Calculated properties

We ran HSE06 hybrid DFT on Ca2BiNbO6 [C2/m, monoclinic] (-3% uniaxial strain along [010]) and found that its mean atomic volume is 13.7 Å3/atom.

We ran DFT-LDA on SnCdSeTe [Pmmm, orthorhombic] (at 2 GPa) and found that its density of states N(E) averaged over approximately E_F ± 0.2 eV is 0.207 states/eV per atom.

When RbKCu4Cl4I2 [Pm, monoclinic] (+1.5% biaxial strain in the (100) plane) is calculated with HSE06 hybrid DFT, the mean atomic volume is 28.5 Å3/atom.

When CaCuCl4 [I4/mcm, tetragonal] is calculated with optPBE-vdW, the net magnetization is 0.16 μ_B/atom.

When MnRhNiIn [Pmmm, orthorhombic] is calculated with DFT (PBEsol), the Debye temperature Θ_D from the average sound velocity is 368.1 K.

When PdAu2F5 [C2/m, monoclinic] (-1% uniaxial strain along [100]) is calculated with DFT-LDA, the theoretical band-gap energy is 0.00 eV.

When Ti2PtSiGe [I4/m, tetragonal] is calculated with r2SCAN+SOC, the mean atomic volume is 15.2 Å3/atom.

When CaAg2GeS4 [I-42m, tetragonal] (-1% uniaxial strain along [001]) is calculated with PET-MAD-S 1.6 (machine-learned potential), the mean atomic volume is 21.6 Å3/atom.